Calculated properties

PdIn8Sn2 (C2/m, No. 12) | r2SCAN | V/N 26 Å3/atom
CaPdBi2 (P4/nmm, No. 129) | r2SCAN+rVV10 | L* 85 | color coordinate a* -3 | yellowness (b*) 24 | C*_ab 24
Ca2AgAu (Amm2) | r2SCAN | volume-normalised absorption cross-section of a small spherical particle in water over 400–700 nm 37 μm²/μm³ | volume-normalised absorption cross-section of a small spherical particle in water over 700–1350 nm 6.7 μm²/μm³
La2Pd6As3 (P-62m, No. 189) | r2SCAN | optical reflectivity R at 450 nm 49 % | optical reflectivity R at 550 nm 54 % | optical reflectivity R at 633 nm 53 % | optical reflectivity R at 650 nm 53 %
Tl3Sc2VS6 (C2/m, No. 12) | r2SCAN | V spin moment magnitude (with SOC) 1.77 Bohr magnetons | total spin moment M_spin with spin–orbit coupling (SOC) 2.00 μB per formula unit
ZnSbF5 (Cc, No. 9) | r2SCAN | average Bader volume of Zn 9.7 Å3 | average Bader volume of Sb 19.1 Å3 | average Bader volume of F 15.0 Å3
CaMgPt2Ga2 (P-3m1, No. 164) | r2SCAN | electric field gradient (EFG) V_zz at calcium nuclei -1.40 ×10²¹ V/m² | η_Q(Ca) 0.00 | Ca NQCC (absolute value) 1.38 MHz | highest ν_NQR(Ca) 0.297 MHz | electric field gradient (EFG) V_zz at magnesium nuclei 0.74 ×10²¹ V/m² | η_Q(Mg) 0.00
indium gallium zinc oxide (R3m, No. 160) | r2SCAN | effective mass of electrons in the (001) plane 0.24 mₑ | electron m* (∥ c) 0.23 mₑ [experimental value: ZnInGaO4 (amorphous): electron mass = 0.34 m_e]
NiCu2Au (P4/mmm) | r2SCAN | product of resistivity and electron mean free path along the least favourable axis 10.9 ×10⁻¹⁶ Ω m²
NaMgVCl6 (P-31c, No. 163) | r2SCAN+U | d_NN(V–Cl) 2.40 angstrom | d_NN(Mg–Cl) 2.50 angstrom | d_NN(Na–Cl) 2.81 angstrom
PtS2Cl8 (P21/c, No. 14) | r2SCAN+rVV10 | ⟨q_Bader⟩(Pt) 0.88 e | ⟨q_Bader⟩(S) 0.63 e | ⟨q_Bader⟩(Cl) -0.27 e
Ra2CePtO6 (Fm-3m) | HSE06 | calculated minimum direct band gap 3.12 eV | calculated band gap with SOC 2.85 eV | calculated minimum vertical band gap in the presence of SOC 2.88 eV
Zr2Ni5Ir (Pbam, No. 55) | r2SCAN | optical reflectivity R at 450 nm 62 % | optical reflectivity R at 550 nm 61 % | optical reflectivity R at 633 nm 62 % | optical reflectivity R at 650 nm 61 %
CaPd3F9 (Cc, No. 9) | r2SCAN | elastic stiffness C11 72.0 GPa | elastic stiffness C12 37.4 GPa | elastic stiffness C13 35.9 GPa | elastic stiffness C22 49.0 GPa | elastic stiffness C23 24.0 GPa | elastic stiffness C33 75.2 GPa
ZrPO4 (Cm, No. 8) | HSE06 | calculated minimum direct band gap 4.80 eV | calculated band gap with SOC 4.74 eV
CaHfAsP (R3m, No. 160) | r2SCAN | mean energy of the filled phosphorus 3p states measured from the Fermi level -2.75 eV